DFT results

Experiment gives SiO2 (amorphous) an electron mass of 0.5 m_e (film, tunnelling effective mass, thermally grown thin oxide, Fowler-Nordheim tunnelling). According to HSE06, orthorhombic tridymite (silica) [C222_1] has a conduction-band effective mass of 0.55 m₀. According to HSE06, LaLiCdAs2 [P3m1] (-1.5% biaxial strain in the (0001) plane) has a conduction-band effective mass of 0.40 m₀. At the r2SCAN level, H4MnSb3NS6 [R3] shows a conduction-band effective mass of 0.63 m₀. According to r2SCAN, SrCaAl2O5 [Cm] has a conduction-band effective mass of 0.48 m₀. At the PBEsol level, CaBiO2Br [C2/m] shows a conduction-band effective mass of 0.49 m₀. According to r2SCAN+rVV10, Pb3Sb2O8 [C2/m] (under biaxial strain of -3% in the (001) plane) has a conduction-band effective mass of 0.46 m₀. At the LAK level, In2GaAlP4 [R3m] ((0001) biaxial strain, ε_∥ = +1.6%, ε_⊥ = 0) shows a conduction-band effective mass of 0.17 m₀. At the r2SCAN level, Hg2Mg3Se3Te2 [Cm] shows a conduction-band effective mass of 0.14 m₀. At the r2SCAN level, BSc3N4 [Imm2] shows a conduction-band effective mass of 0.44 m₀. According to PBEsol, MgZnSSe [R3m] has a conduction-band effective mass of 0.17 m₀. According to r2SCAN, LiTa3O8 [P21/c] (remark: doubtful: two programs disagree under PBEsol) has a conduction-band effective mass of 1.76 m₀. According to PBEsol, CsPbSiO3F [P-6m2] (remark: doubtful) has a conduction-band effective mass of 0.85 m₀. At the HSE06+D3 level, n-decane (C10H22) shows a conduction-band effective mass of 2.52 m₀. At the r2SCAN level, KTaSe2 [P6_3/mmc] shows a conduction-band effective mass of 0.70 m₀. At the HSE06+D3(BJ) level, C4H6S2 [Fdd2] shows a conduction-band effective mass of 1.05 m₀. According to r2SCAN, PbCd4S5 [R3m] has a conduction-band effective mass of 0.26 m₀. According to TASK, CsYHgSe3 [Cmcm] has a conduction-band effective mass of 0.39 m₀. At the MS0 level, CdInGaGeN4 [I-4] (under uniaxial strain of -3% in the [100] direction, other dimensions fixed) shows a conduction-band effective mass of 0.10 m₀. According to rev-vdW-DF2, TiSn2S4Se2 [P-3m1] (remark: doubtful: the gap is so narrow that the bands may be inverted) has a conduction-band effective mass of 0.80 m₀. At the r2SCAN level, BiInF6 [P3] shows a conduction-band effective mass of 0.86 m₀. At the r2SCAN level, BeCdHgSe3 [P3m1] shows a conduction-band effective mass of 0.09 m₀. According to mTASK, YCuS2 [C2/m] has a conduction-band effective mass of 0.92 m₀. At the HSE06 level, CaPb3Ge2O8 [C2] (+0.5% [010] uniaxial strain) (remark: doubtful) shows a conduction-band effective mass of 1.21 m₀. At the PBEsol level, Cs3MoO3Br3 [R3] (remark: doubtful) shows a conduction-band effective mass of 4.06 m₀.